DFT results

amorphous Al$_2$O$_3$ surface bearing 7.2 OH groups per nm², reaction C2H3O2* + H2 → AcOH + H* at a full inhibitor layer of acetic acid (bound by AcOH + OH* → C2H3O2* + H2O; 5.4 per nm²), 1.11 nm² periodic slab model | optB88-vdW//r2SCAN+rVV10 (remark: r2SCAN+rVV10 missed its lab check on layers' densities and losses; one patch of a glass that a learned potential made; the reference surface relaxed to a lower form; the slab has a lower form) | barrier height measured from the adsorbed state 1.43 eV | E$_{TS}$ relative to the separated reactants 1.31 eV | final-state energy with products adsorbed, relative to reactants at infinite separation 1.25 eV | reaction energy from the separated reactants to the separated products 1.91 eV | ΔE$_{des}$ (gaseous product) 0.66 eV
Si(001)-(2×1), bare except at the reaction site, reaction CH3* + H* → CH4(g) (recombinative desorption) at neighbouring atoms of two dimers in one row (Si-CH3 and Ge-H), 2.36 nm² simulation cell | rev-vdW-DF2//r2SCAN+rVV10 (remark: r2SCAN+rVV10 missed its lab check on barriers) | activation energy barrier (E$_a$) 2.18 eV | backward barrier from the adsorbed products 1.50 eV
hydroxylated α-cristobalite SiO$_2$(101) with 4.9 single silanols per nm², reaction O-HfCl3* + H2S → O-HfCl2(SH)* + HCl (co-reactant's ligand exchange; following O-H* + HfCl4 → O-HfCl3* + HCl; the grafted Hf is bonded to one O and one OH of the surface), 1.63 nm² simulation cell | rev-vdW-DF2//r2SCAN+rVV10 (remark: r2SCAN+rVV10 missed its lab check on barriers; a higher saddle may lie on the way; a lower path may exist; the saddle covers only part of the step; the saddle may be that of another motion) | ΔE‡ (from the adsorbed state) 0.99 eV | E$_{TS}$ relative to separated reactants 0.52 eV | backward barrier from the adsorbed products 0.08 eV | E$_a$,overall incl. desorption (largest energy increase from any state to a later one) 1.11 eV
clean Si(111)-2×2 with adatoms, reaction SiH3CH3(g) → SiH2CH3* + H* (dissociative adsorption; SiH2CH3 goes to the Si rest atom and H to the Si adatom) at an adatom and the nearest rest atom (bare Si and bare Si), 1.54 nm² cell | r2SCAN+rVV10 (remark: this method missed its lab check on barriers) | ΔE‡ (from the adsorbed state) 0.76 eV | E$_{TS}$ relative to separated reactants 0.45 eV | ΔE‡_rev 2.42 eV | maximum uphill energy along the reaction pathway, from any state to any later one 0.76 eV
Si(001)-2×1 with H background coverage around the reaction site and one C atom just beneath that site, reaction Ge2H6(g) → GeH3* + GeH3* (dissociative adsorption) at the two atoms of one dimer (bare Si and bare Si), 2.36 nm² simulation cell | rev-vdW-DF2//r2SCAN+rVV10 (remark: r2SCAN+rVV10 missed its lab check on barriers; a lower path may exist) | ΔE‡ (from the adsorbed state) 0.81 eV | E$_{TS}$ relative to separated reactants 0.27 eV | ΔE‡_rev 2.75 eV | maximum uphill energy along the reaction pathway, from any state to any later one 0.81 eV
F-covered W(110) (3.5 F atoms per nm² on the terrace), etch step *WO2 + *F → WO2F(g) (the W is an adatom, and takes F from the terrace), in-plane supercell area: 1.13 nm2 | r2SCAN+rVV10 (remark: not checked against measurements; a higher saddle may lie on the way) | forward activation energy 0.99 eV | backward barrier from the adsorbed product state 1.17 eV
bare Mo(110), reaction Cu(acac)2 → Cu(acac)* + acac* (dissociative adsorption), 1.12 nm² cell | rev-vdW-DF2//r2SCAN+rVV10 (remark: r2SCAN+rVV10 missed its lab check on barriers; a higher saddle may lie on the way; a lower path may exist; crowded by its periodic images; the saddle covers only a later part of the step; the saddle may be that of another motion) | E$_{act}$, measured from the start of the reaction coordinate 0.04 eV | E$_{TS}$ relative to separated reactants -5.12 eV | ΔE‡_rev 0.61 eV
amorphous Si$_3$N$_4$ with 4.3×10¹⁴ cm⁻² NH$_2$ and 4.3×10¹⁴ cm⁻² NH, reaction N-H* + RuO4 → N-RuO3(OH)*, 1.16 nm² periodic slab model | HSE06-D3(BJ)//r2SCAN+rVV10 (remark: r2SCAN+rVV10 missed its lab check on barriers; a lower path may exist; a spin crossing wasn't calculated; an electron probably moves on adsorption; its edge-sharing tetrahedra may be unusually reactive; its electronic state is in doubt; one patch of a glass that a learned potential made; the slab has a lower form) | barrier height measured from the adsorbed state 1.35 eV
bare TiN(100), reaction SiMe3Cl → C3H8ClSi* + H* (by C-H scission, with the H going to the surface's N; SiMe3Cl = chlorotrimethylsilane), 1.16 nm² cell | optB88-vdW//r2SCAN+rVV10 (remark: r2SCAN+rVV10 missed its lab check on barriers; its electronic state is in doubt) | barrier height measured from the adsorbed state 1.15 eV | E$_{TS}$ relative to the separated reactants 0.44 eV
clean 2×1 Si(001) with all top-layer sites occupied by arsenic, reaction N (adatom) + As (top layer) → N (top layer) + As (adatom) (an adatom's exchange into the top layer), 2.36 nm² simulation cell | r2SCAN+rVV10 (remark: not checked against measurements) | transition-state energy relative to an intermediate 0.62 eV | ΔE‡_rev 1.47 eV
AlF$_3$ (amorphous), ligand transfer F* + AlCl(CH3)2 → Cl* + AlF(CH3)2, which hands Cl to a top Al atom (originally bonded to 5 F), in-plane supercell area: 1.39 nm2 | r2SCAN+rVV10 (remark: this method missed its lab check on barriers; a higher saddle may lie on the way; a lower path may exist; one site of one small amorphous model; the barrier may be largely the molecule's release from another site) | barrier height measured from the adsorbed state 0.99 eV | transition state energy with respect to the separated reactants -1.12 eV | backward barrier from the adsorbed product state 0.11 eV | E$_a$,overall (largest rise from any state to a later one, incl. desorption) 2.22 eV